First-principles data

Within BEEF-vdW, Ta4Nb7 [No. 2] (-1.5% equibiaxial strain in (001)) is found to have a density of states within about 0.4 eV of the Fermi energy of 1.412 states/eV per atom. Within HSEsol, ordered Ba0.25Sr0.5Ca0.25MgCoGa2 [No. 139] is found to have a density of states within about 0.4 eV of the Fermi energy of 0.425 states/eV per atom. Pb2Si11C [No. 44] was studied in DFT-HSE06, where its density of states within about 0.4 eV of the Fermi energy equals 0.110 states/eV per atom. Within HSE06+D3(BJ), W3TaS8 [No. 187] is found to have a density of states within about 0.4 eV of the Fermi energy of 0.146 states/eV per atom. Within DFT-PBEsol, Nb8Ni3Pt [No. 12] is found to have a density of states within about 0.4 eV of the Fermi energy of 0.826 states/eV per atom, a Hill shear modulus of 70.20 GPa, an E_VRH of 189.0 GPa, a Voigt-Reuss-Hill Poisson ratio ν_VRH of 0.346, a vL (polycrystal) of 5.470 km s⁻¹ and a shear sound speed (polycrystalline) of 2.653 km s⁻¹. Within DFT-HSE06, Au9CuAg2 [No. 65] (at p = 8 GPa) is found to have a density of states within about 0.4 eV of the Fermi energy of 0.219 states/eV per atom. Within vdW-DF3-opt2, Cu4Al [No. 198] (+3% equibiaxial strain in (001)) is found to have a density of states within about 0.4 eV of the Fermi energy of 0.284 states/eV per atom and a mean biaxial stress (tension positive) of 3.894 GPa. ordered Ba0.5Sr0.5Ga [No. 5] was studied in vdW-DF3-opt2, where its density of states within about 0.4 eV of the Fermi energy equals 0.771 states/eV per atom.